Computed values

CrSi2-type TaGe2, +1.5% shear strain between [0001] and [1-100]; DFT-HSE06; lowest zone-centre optic mode frequency (negative when imaginary): 68.62 1/cm